Simulation summary

[DFT-r2SCAN] Sc2BiAs (space group P63/mmc): average volume of scandium atoms by Bader partitioning = 11.9 Å³, average volume of bismuth atoms by Bader partitioning = 38.7 Å³, average volume of arsenic atoms by Bader partitioning = 32.4 Å³
[DFT-r2SCAN] Mg₅IrPd₄ (space group P4/mmm): G-modulus = 43.1 GPa, elastic modulus = 115 GPa, transverse contraction ratio = 0.33, D_calc = 7.94 g/cm^3, inverse volume compressibility = 114 GPa, elastic anisotropy index Aᵁ = 2.9
[DFT-r2SCAN] AgCrTiS₄ (space group P2/m): E_hull = 13 meV/atom, E_coh = 4.32 eV per atom, D_calc = 4.18 g/cm^3
[DFT-r2SCAN] Ag₂Ga₅Al₄ (space group C2/m): average volume per atom = 17.5 Å³/atom
[DFT-r2SCAN] Fe₂CoAl (space group Pmmm): Al quadrupolar coupling magnitude = 2.82 MHz, maximum aluminum nuclear quadrupole resonance (NQR) frequency = 0.844 MHz
[DFT-r2SCAN] Cs₃Cu₅O₄ (space group P2₁/c): average volume of cesium atoms by Bader partitioning = 37.7 Å³, average volume of copper atoms by Bader partitioning = 20.5 Å³, average volume of oxygen atoms by Bader partitioning = 15.0 Å³
[DFT-r2SCAN] Y₃ZnGa₃ (space group C2/m): occupation n_4p per Ga atom = 2.6, occupied Ga 4p band centre relative to E_F = -2.04 eV
[r²SCAN+U+rVV10] Mn2I3Br (space group P3m1): average electron effective mass = 1.20 m₀
[DFT-HSE06] Na₅FeO₄ (space group Pbca): calculated E_g = 3.46 eV
[DFT-r2SCAN] K2TlAcO4 (space group P2/m): occupation n_6d per Ac atom = 1.1, occupied Ac 6d band centre relative to the VBM = -2.09 eV, occupation n_5f per Ac atom = 0.5, occupied Ac 5f band centre relative to the VBM = -1.56 eV, occupation n_2p per O atom = 4.9, occupied O 2p band centre relative to the VBM = -1.25 eV
[r²SCAN+rVV10] Y₄Te₇ (space group P4̄2m): ΔE_f = -1.50 eV per atom
[DFT-r2SCAN] ScZrNiCu (space group Amm2): colour parameter L* = 78, redness (a*) = 3, CIE 1976 b* coordinate = 6, C* (CIELAB color) = 6
[DFT-r2SCAN] ZrTi₂Mn (space group Immm): net magnetic moment μ = 0.00 μB per atom
[r²SCAN+rVV10] KLi₂YI₆ (space group R3): average volume of potassium atoms by Bader partitioning = 21.9 Å³, average volume of lithium atoms by Bader partitioning = 4.4 Å³, average volume of yttrium atoms by Bader partitioning = 16.1 Å³, average volume of iodine atoms by Bader partitioning = 52.9 Å³
[DFT-r2SCAN] Ca₂Au₃Zn₄Sn (space group P4̄m2): imaginary part of the interband dielectric function at 0.5 eV = 91, imaginary part of the interband dielectric function at 0.75 eV = 44, imaginary part of the interband dielectric function at 1 eV = 34, imaginary part of the interband dielectric function at 1.25 eV = 27, imaginary part of the interband dielectric function at 1.5 eV = 23, imaginary part of the interband dielectric function at 2 eV = 19
[r²SCAN+U] Cs₃MoF₆ (space group I4/mmm): effective mass of holes in the a–b plane = 13 m₀
[DFT-r2SCAN] RuSbTe (space group Pmn21): ruthenium electric field gradient (V_zz) = 7.74 ×10²¹ V/m², Ru quadrupolar asymmetry parameter η_Q = 0.62, Ru quadrupolar coupling magnitude = 86.1 MHz, maximum ruthenium nuclear quadrupole resonance (NQR) frequency = 24.3 MHz, antimony electric field gradient (V_zz) = -29.0 ×10²¹ V/m², Sb quadrupolar asymmetry parameter η_Q = 0.77
[r²SCAN+rVV10 shifted to the HSE06 gap] K2Tl3InBr6 (space group C2/m): long-wavelength refractive index = 2.04, ε_inf = 4.17, real refractive index (589 nm) = 2.16, Δn (long-wavelength limit) = 0.009, birefringence value (Δn) at λ = 589 nm = 0.018, Abbe coefficient = 10
[r²SCAN+U] CaLaBiFeO6 (space group Pc): iron electric field gradient (V_zz) = -0.85 ×10²¹ V/m², Fe quadrupolar asymmetry parameter η_Q = 0.86
[DFT-r2SCAN] V₂FePt (space group P4/mmm): spectral reflectance R(λ) at 450 nm = 63 %, spectral reflectance R(λ) at 550 nm = 61 %, spectral reflectance R(λ) at 633 nm = 62 %, spectral reflectance R(λ) at 650 nm = 62 %
[r²SCAN+U] Pb2VO(PO4)2 (space group P21/c): effective mass of electrons along the crystallographic b axis = 9.0 m₀
[DFT-r2SCAN] Nb₆NiRu₅ (space group C2/m): occupation n_4d per Nb atom = 4.1, occupied Nb 4d band centre relative to E_F = -2.81 eV, occupation n_3d per Ni atom = 8.8, occupied Ni 3d band centre relative to E_F = -2.16 eV, occupation n_4d per Ru atom = 7.3, occupied Ru 4d band centre relative to E_F = -2.93 eV
[r²SCAN+U+rVV10] PbMoCl₆ (space group C2/c): average spin moment per Mo atom including induced moments = 2 μB
[r²SCAN+SOC] SrGeO2S (space group Cmcm): hole-band spin splitting = 0.00 meV, spin-splitting coefficient α_VB = 0.00 eV Å, conduction band spin-splitting energy = 0.00 meV, CB spin-splitting coefficient α = 0.00 eV Å
[r²SCAN+rVV10] As₂Te₂Se (space group R3̄m): occupied Te 5p band centre relative to the VBM = -2.76 eV, occupation n_4p per Se atom = 4.4, occupied Se 4p band centre relative to the VBM = -2.91 eV
[DFT-r2SCAN] MgMn₆Si₆ (space group P6/mmm): Mn 3d PDOS at E_F (states/eV/Mn atom) = 0.69, Si 3p PDOS at E_F (states/eV/Si atom) = 0.17
[DFT-r2SCAN] La₂PdGe₂ (space group C2/m): occupation n_4s per Ge atom = 1.4, occupied Ge 4s band centre relative to E_F = -8.49 eV, occupation n_4p per Ge atom = 2.9, occupied Ge 4p band centre relative to E_F = -2.31 eV
[DFT-r2SCAN] Sc₅AuZn₄ (space group P4/mmm): average volume per atom = 18.6 Å³/atom
[r²SCAN+rVV10] C₁₀H₂₃NOZn (space group P1̄): G-modulus = 4.8 GPa, elastic modulus = 12.5 GPa, transverse contraction ratio = 0.30, D_calc = 1.39 g/cm^3, inverse volume compressibility = 10.3 GPa, elastic anisotropy index Aᵁ = 1.8
[DFT-r2SCAN] C₉H₁₀N₂S (space group P1̄): r²SCAN energy gap without spin-orbit interaction = 2.61 eV
[DFT-r2SCAN] YMg₅Rh (space group Cmcm): DOS at E_F = 0.41 per eV per atom
[DFT-r2SCAN] TiTaNb₂Mo (space group P2₁/m): spectral reflectance R(λ) at 450 nm = 53 %, spectral reflectance R(λ) at 550 nm = 54 %, spectral reflectance R(λ) at 633 nm = 58 %, spectral reflectance R(λ) at 650 nm = 58 %